Computed values

| Formula | Space group | Method | Result |
|---|---|---|---|
| TbFeO3 | Pnma | r2SCAN+U | Bader volume averaged over Tb sites 13.3 Å³; Bader volume averaged over Fe sites 7.3 Å³; Bader volume averaged over O sites 12.0 Å³ |
| Ca2NiF6 | P42/mnm | r2SCAN+U | Bader volume averaged over Ca sites 11.8 Å³; Bader volume averaged over Ni sites 9.1 Å³; Bader volume averaged over F sites 15.7 Å³ |
| Mg3Pd4Si | I4/mmm | r2SCAN | Bader volume averaged over Mg sites 5.4 Å³; Bader volume averaged over Pd sites 22.6 Å³; Bader volume averaged over Si sites 13.9 Å³ |
| Ca2MgPd4Sb3 | No. 115 | r2SCAN | Bader volume averaged over Ca sites 15.0 Å³; Bader volume averaged over Mg sites 6.8 Å³; Bader volume averaged over Pd sites 24.9 Å³; Bader volume averaged over Sb sites 27.2 Å³ |
| Zr2ZnGa3 | No. 166 | r2SCAN | Bader volume averaged over Zr sites 16.8 Å³; Bader volume averaged over Zn sites 15.4 Å³; Bader volume averaged over Ga sites 17.4 Å³ |
| ZrPd4Zn3 | No. 166 | r2SCAN | Bader volume averaged over Zr sites 12.6 Å³; Bader volume averaged over Pd sites 18.0 Å³; Bader volume averaged over Zn sites 12.1 Å³ |
| Ca2HfO4 | No. 55 | r2SCAN | Bader volume averaged over Ca sites 11.7 Å³; Bader volume averaged over Hf sites 10.1 Å³; Bader volume averaged over O sites 14.6 Å³ |
| rosenhahnite (Ca3Si3O8(OH)2) | - | r2SCAN | Bader volume averaged over Ca sites 12.0 Å³; Bader volume averaged over H sites 1.3 Å³; Bader volume averaged over Si sites 2.8 Å³; Bader volume averaged over O sites 16.2 Å³ |
| Ta3GaSi | No. 65 | r2SCAN | Bader volume averaged over Ta sites 15.9 Å³; Bader volume averaged over Ga sites 16.1 Å³; Bader volume averaged over Si sites 16.1 Å³ |
| Ta2IrS6 | No. 12 | r2SCAN+rVV10 | Bader volume averaged over Ir sites 18.3 Å³; Bader volume averaged over Ta sites 11.5 Å³; Bader volume averaged over S sites 21.9 Å³ |
| CsPTeO5 | P-1 | r2SCAN | Bader volume averaged over Cs sites 36.5 Å³; Bader volume averaged over P sites 2.9 Å³; Bader volume averaged over Te sites 18.3 Å³; Bader volume averaged over O sites 16.3 Å³ |
| TiSn(PO4)2 | No. 11 | r2SCAN+rVV10 | Bader volume averaged over Ti sites 7.5 Å³; Bader volume averaged over Sn sites 21.8 Å³; Bader volume averaged over P sites 2.8 Å³; Bader volume averaged over O sites 15.2 Å³ |
| CoIn2Sn | No. 63 | r2SCAN | Bader volume averaged over Co sites 14.9 Å³; Bader volume averaged over In sites 24.6 Å³; Bader volume averaged over Sn sites 23.6 Å³ |
| Pd7AgSe2 | No. 139 | r2SCAN | Bader volume averaged over Pd sites 16.9 Å³; Bader volume averaged over Ag sites 15.4 Å³; Bader volume averaged over Se sites 16.6 Å³ |
| HfZrRhIr | No. 216 | r2SCAN | Bader volume averaged over Hf sites 13.1 Å³; Bader volume averaged over Zr sites 12.8 Å³; Bader volume averaged over Rh sites 20.2 Å³; Bader volume averaged over Ir sites 24.1 Å³ |
| Y2Sc4Se9 | No. 165 | r2SCAN+rVV10 | Bader volume averaged over Y sites 15.2 Å³; Bader volume averaged over Sc sites 10.9 Å³; Bader volume averaged over Se sites 34.2 Å³ |